Calculated properties

Formula, Symmetry, System, Method, Remark, Result
parallel bilayer of MoSi2N4 in AbBcBbA AbBcBbA stacking, -, "8 GPa out-of-plane compression, bottom-to-top site notation, anions capitalized", HSE06-D3(BJ) on r2SCAN+rVV10 geometries, "not checked against measurements; sensitive to the layer spacing, which this method didn't relax", energy (enthalpy) relative to AbBcBbA BcCaCcB stacking 244.63 meV per unit cell
one Nb-for-Si substitution 0.4 Å deep in ZrSi₂(021) with Si termination, -, "b > a > c, Nb off-site after relaxation", BEEF-vdW on rescaled rev-vdW-DF2 geometries, "the same calculation in rev-vdW-DF2 missed its lab check on pure metals; metastable, as a structure with a displaced host atom lies lower", "substitution energy (Nb taken from solid Nb, Si returned to solid Si) 2.21 eV; segregation energy (from the like site 5.3 Å deep, negative if this site is favored) -0.29 eV"
amorphous 2:3:1 indium-gallium-zinc oxide, -, "In atom (bonded to 6 O; 3.58 Å from the defect) at interstitial H (charge +1; as a hydroxyl; nearest metals Ga at 2.4 Å, Ga at 2.5 Å, Ga at 3.2 Å, Ga at 3.2 Å and In at 3.5 Å)", LAK on r2SCAN geometries, "such values missed their lab check, which had only other elements; a learned potential made the glass; includes a lasting rearrangement of the glass", quadrupole coupling C_Q of ¹¹⁵In -265 MHz
RuCp2 adsorbed on a free monolayer of MoSe2, -, "non-dissociative adsorption, θ = 0.66 nm⁻²", rev-vdW-DF2//r2SCAN+rVV10, not checked against measurements, adsorption energy (negative if bound) -0.43 eV
gaseous ZrCl3(dmp), -, name: trichloro(3-dimethylaminopropyl)zirconium, binary-encounter-Bethe (BEB) theory on G0W0 levels//ωB97X-D3(BJ), not checked against measurements, total electron-impact ionization cross section at 70 eV 31.5 Å²; total electron-impact ionization cross section at 100 eV 30.4 Å²; total electron-impact ionization cross section at 200 eV 23.7 Å²; total electron-impact ionization cross section at 500 eV 13.7 Å²; total electron-impact ionization cross section at 1000 eV 8.28 Å²
"HF₂⁻ attack on the Ge-Ge bond of Ge(OH)-Ge in water, at a corner site of a ten-atom Ge cluster capped with H that models a Ge(111) surface", -, "associative alternative to the lowest reaction path identified, at 1 M etchant with 3 more explicit waters", ωB97M-V/C-PCM//B3LYP-D4, "this method missed its lab check; rough, as a constrained structure stands in for a saddle; ωB97M-V's barriers for Ge and SiGe are far above those from measured etch rates", Gibbs energy barrier at 25 °C (largest rise from the reactants or any minimum reached first) 142.3 kJ/mol
Si(110) with adsorbed H covering the rest of the surface, -, "band of the bend of SiH bonded to three Si (2 modes per cell) beside the reacting site before the step SbH3(g) → SbH2* + H* (at two bonded surface atoms (bare Si and bare Si)), cell covering 1.3 square nanometres", r2SCAN+rVV10, not checked against measurements, "infrared intensity (per cell, field normal to the surface) 1.2 km/mol"
H₂O* + O* → 2 OH* on Ru(101̄5) with 8.9 O/nm² precoverage, -, 1.35 nm² of surface per periodic cell, r2SCAN+rVV10//rev-vdW-DF2, "not checked against measurements; the layer rearranges into a higher form than its reference, and a lower one may exist; the search may have missed a lower arrangement of the layer", reaction energy (each species adsorbed separately) -0.24 eV
decomposition of surface-bound Rh(CH₂CHCH₂)₂ to surface-bound Rh(CH₂CHCH₂)(CH₂CHCH) and hydrogen adatom on Rh(100), -, -, optB88-vdW//rev-vdW-DF2, this method puts whole depositions too far uphill, reaction energy (each species adsorbed separately) -0.21 eV
outward diffusion of C at the Ni/Si-terminated NiSi(010) surface, -, "axes b < a < c, 1.7 C atoms/nm², from its most stable site 2.15 to 4.3 Å deep to that up to 2.15 Å deep", r2SCAN+rVV10 on rescaled rev-vdW-DF2 geometries, "not checked against measurements; metastable, as a structure with a displaced host atom lies lower; the saddle leads to a state with a displaced host atom; not the effective barrier, as the route passes a lower minimum that would trap the atom", energy of the saddle point relative to the starting site (without zero-point energy) 0.42 eV
bare Ta(110) surface, -, "ordered monolayer of the amine C6H7N (R-NH2 → RNH2*, R = phenyl), packing density 5.21 molecules/nm², 2 per supercell", rev-vdW-DF2, not every molecule is bonded to the surface, mean number of bonds to the surface 0.5 per molecule; bond length from the molecule's N to the surface's Ta 2.35 Å
H interstitial defect near the Al₂SiO₅–GaN(0001) interface, -, "N-face (0001̄) GaN/amorphous Al₂SiO₅ interface 2, 2.3 Å on the a-Al₂SiO₅ side, bonded to 2 O in charge state +1, to 1 Al in charge state -1", HISS, "one site in one model; the H stays a proton, with its electrons on the stack's own atoms; the same calculation in HSE06 missed its lab check", effective correlation energy U (charge 0) -3.39 eV
a-CaMgSi₂O₆, -, "reaction Si-O + HF → Si-F + H-O of one molecule with one Si-O bond, scission of a representative 1.65 Å bond, with 4 O around the attacked silicon and 2 Si subtending 121° at the leaving oxygen", PBE0-D3(BJ) on r2SCAN+rVV10 geometries, "barely checked against measurements; a learned potential made the glass; other bonds change too; probably about 0.2 eV too low, to judge by coupled cluster on molecules; the search is unsure in glasses with a metal", transition-state energy (relative to the free gas and the empty glass) 1.06 eV
RuCp2 adsorbed on α-cristobalite SiO2(101) with 4.9 Cl per nm², -, "non-dissociative adsorption, θ = 0.61 nm⁻²", r2SCAN+rVV10, -, shortest nonbonded distance from adsorbate C to surface Cl 3.40 Å
amorphous 5:1:6 indium-gallium-zinc oxide, -, "In atom (bonded to 5 O; 2.52 Å from the defect) at interstitial H (charge -1; as a hydroxyl; nearest metals Zn at 2.3 Å, In at 2.5 Å, Ga at 2.8 Å, In at 3.0 Å and Zn at 3.2 Å)", LAK on r2SCAN geometries, "such values missed their lab check, which had only other elements; a learned potential made the glass; it may ionize in a larger cell; metals trap two of the electrons, and in HSE06 such forms are almost never as stable as charge +1; includes a lasting rearrangement of the glass; the sign means little, as η is near 1", quadrupole coupling C_Q of ¹¹⁵In -229 MHz
reaction H2* → 2 H* on Al-terminated θ-CuAl2(001) precovered with 21.9 H per nm², -, 1.46 nm² of surface per periodic cell, rev-vdW-DF2, "this method missed its lab check on clean surfaces' barriers; the surface itself rearranges; the layer rearranges into a higher form than its reference, and a lower one may exist", "reverse activation barrier from the separately adsorbed products 0.76 eV; energy of the transition state relative to the gas-phase reactant 1.34 eV; energy of the transition state less that on the clean surface, both relative to the gas 0.76 eV"
amorphous Ga₂O₃, -, "O atom (bonded to 3 Ga; 1.94 Å from the defect) at interstitial H (charge -1; as a hydroxyl; nearest metals Ga at 2.5 Å, Ga at 2.5 Å, Ga at 2.8 Å, Ga at 2.9 Å and Ga at 3.1 Å)", HSE06 on r2SCAN geometries, such values missed their lab check; a learned potential made the glass; metals trap two of the electrons, quadrupole coupling C_Q of ¹⁷O 4.95 MHz
amorphous ternary oxide containing gallium and zinc in a mole ratio of 1 to 2, -, "Zn atom (bonded to 4 O; to 5 O without the defect; 3.29 Å from the defect) at an O vacancy (charge +2; the missing O was bonded to 1 Ga and 3 Zn; nearest metals Zn at 2.1 Å, Zn at 2.3 Å, Zn at 2.5 Å, Ga at 3.1 Å and Zn at 3.3 Å)", LAK on r2SCAN geometries, such values missed their lab check; a learned potential made the glass; includes a lasting rearrangement of the glass, quadrupole coupling C_Q of ⁶⁷Zn 34.3 MHz
zinc-blende GaAs, F-43m, "Re on Ga's site, in its lowest form at each charge", DD-r2SCAN, -, "isotropic principal value of the elastic dipole (positive if it expands the crystal) (charge +1, Fermi level at the valence band top) 0.8 eV"
amorphous 10:1:1 indium-gallium-zinc oxide, -, "Ga atom (with a share of the trapped electrons; neighbours O at 1.89, 1.89 and 1.95 Å; nearest metal In at 2.88 Å; 1.5 Å from the defect) at an O vacancy (charge 0; the missing O was bonded to 3 In and 1 Ga; nearest metals Ga at 1.5 Å, In at 2.2 Å, In at 2.2 Å, In at 2.8 Å and In at 3.6 Å)", LAK ΔSCF on r2SCAN geometries, not checked against measurements; a learned potential made the glass; the structure isn't a minimum in HSE06; includes a lasting rearrangement of the glass, core-level Ga 2p binding-energy shift (relative to its element's mean in the defect-free film) -0.48 eV
"aqueous conversion of [As(C4H3O6)(OH)]⁻ (trigonal pyramidal, singlet, ligand bound by 1 alcohol O and 1 carboxyl O, protonated at alcohol O) to [As(C4H3O6)(OH)(H2O)]⁻ (seesaw, singlet, ligand bound by 1 alcohol O and 1 carboxyl O, protonated at alcohol O)", -, "balanced by liquid water; ligand, in any protonation state: L-tartrate", r2SCAN-D4/SMD//B3LYP-D4 with no outer waters, not checked against measurements, standard Gibbs energy change at 25 °C 11.8 kJ/mol
trigonal NTa₂, P3̄1m, "substitutional In impurity at the Ta site, chemical-potential range limited by precipitation of the pure elements or by vacancies forming spontaneously, without other compounds as competing phases", RPBE on r2SCAN geometries, not checked against measurements, "solution energy (Ta-rich, In from bulk In) 3.28 eV; solution energy (N-rich, In from bulk In) 2.10 eV"
reaction WH2(C5H5)2 + SiCl₄ → WHCl(C5H5)2 + SiHCl₃ in the gas phase, -, -, ωB97X-D3(BJ), -, reaction entropy at 298 K and 1 bar 16.4 J/(mol K); zero-point contribution to the reaction enthalpy 2.9 kJ/mol
polar orthorhombic (Pca21) HfO2 with Be on 3.12% of the cation sites and compensating vacancies on 1.56% of the O sites, -, "(111) film at -2% biaxial strain, one quasi-random Hf31BeO63 cell, lowest unconstrained path found for polarization reversal in 32 formula units", HSE06 on r2SCAN+rVV10 geometries, -, calculated band gap (at the transition state) 5.22 eV
amorphous InGaZnO4 of low density (5.53 g/cm³), -, "O atom (neighbours Ga at 1.84 Å (which has 4 O), Ga at 1.85 Å (4 O), In at 2.17 Å (3 O); 2.86 Å from the defect) at an O vacancy holding one H (charge 0; as H on metal; the missing O was bonded to 4 In; nearest metals In at 2.2 Å, In at 2.3 Å, In at 2.6 Å, In at 2.7 Å and Ga at 3.6 Å)", DFT (r2SCAN), not checked against measurements; a learned potential made the glass; this form is never the stable one in HSE06, isotropic ¹⁷O hyperfine coupling -109 MHz; principal ¹⁷O hyperfine value (smallest in size) -98.0 MHz; principal ¹⁷O hyperfine value (middle in size) -98.0 MHz; principal ¹⁷O hyperfine value (largest in size) -132 MHz
gaseous Pt(NH2)(acac), -, name: (acetylacetonato)(amido)platinum, ωB97M-V//ωB97X-D3(BJ), -, Pt 5d share of the extra electron's orbital in the relaxed anion 49 %; Pt 6s share of the extra electron's orbital in the relaxed anion 19 %; N 2p share of the extra electron's orbital in the relaxed anion 16 %; O 2p share of the extra electron's orbital in the relaxed anion 10 %; root-mean-square radius of the extra electron's orbital in the relaxed anion 1.7 Å
Mg at the [11̄0] Σ19 (331) symmetric tilt GB in fcc Cu, -, "substitutional solute on the Cu site, 3.59 atoms nm⁻²", LAK + Landauer transport, the same calculation in r2SCAN missed its lab check on pure metals' clean boundaries; may not be converged, specific resistance added to the clean boundary's -0.020 fΩ m²; specific resistance 0.244 fΩ m²; mean electron reflection probability 22.0 %; Landauer conductance per area 0.9013 ×10¹⁵ S/m²
amorphous ternary oxide containing indium and gallium in a mole ratio of 1 to 2, -, "O atom (neighbours Ga at 2.01 Å (which has 5 O), Ga at 2.07 Å (4 O), Ga at 2.11 Å (3 O), In at 2.17 Å (6 O); 2.64 Å from the defect) at an O vacancy holding one H (charge 0; as H on metal; the missing O was bonded to 3 Ga; nearest metals Ga at 1.6 Å, Ga at 1.9 Å, Ga at 2.3 Å, In at 3.3 Å and In at 3.7 Å)", DFT (r2SCAN), not checked against measurements; a learned potential made the glass; it may ionize in a larger cell; this form is never the stable one in HSE06, isotropic ¹⁷O hyperfine coupling -140 MHz; principal ¹⁷O hyperfine value (smallest in size) -122 MHz; principal ¹⁷O hyperfine value (middle in size) -122 MHz; principal ¹⁷O hyperfine value (largest in size) -175 MHz
chromium at the Σ9 (114)[11̄0] symmetric tilt grain boundary in bcc molybdenum, -, "solute swapped for a Mo atom 1.5 Å from the plane of the boundary, one per 0.84 nm² of boundary area", DFT (r2SCAN), this method missed its lab check, segregation energy from a substitutional site in bulk Mo (negative if bound) -0.24 eV
the reaction SiH3Cl* → SiH2Cl* + H* on Si-terminated tetragonal WSi2(112) precovered with 16.9 F per nm², -, 1.24 nm² cell, optB88-vdW//rev-vdW-DF2, "the same calculation in rev-vdW-DF2 missed its lab check on clean surfaces' barriers; the layer has a lower arrangement that the search missed; the barrier may be too high, as the path starts above the reactants' lowest state; the surface itself rearranges; the layer rearranges into a higher form than its reference, and a lower one may exist; may include a further rebuilding of the surface; the clean surface's value is doubtful", "energy of the transition state less that on the clean surface, both relative to the gas 2.03 eV"
O vacancy adjacent to the Ge(001)/GeO₂ interface in model 2, -, "1.5 Å into the Ge from interface 1, total charge 0, reaction: Ge-Ge + H2O → Ge-OH + H-Ge", r2SCAN+rVV10, one path at one site in one model; not checked against measurements, energy of the initial state relative to the neutral site alone and H2O in the gas -0.70 eV; energy of the transition state relative to the neutral site alone and H2O in the gas 1.42 eV
amorphous ternary oxide containing gallium and zinc in a mole ratio of 2 to 1, -, "O atom (bonded to 3 Ga; to 4 Ga without the defect; 3.52 Å from the defect) at an O vacancy (charge +2; the missing O was bonded to 2 Ga and 1 Zn; nearest metals Zn at 1.7 Å, Ga at 2.2 Å, Ga at 2.6 Å, Ga at 3.1 Å and Zn at 3.1 Å)", DFT (r2SCAN), "not checked against measurements; a learned potential made the glass; includes a lasting rearrangement of the glass; without the cell's charged background, about 0.2 eV higher per unit of positive charge; with the core hole its sign may differ", initial-state O 1s binding-energy shift (relative to its element's mean in the defect-free film) -0.11 eV; initial-state O 1s binding-energy shift (relative to the same atom without the defect) 0.25 eV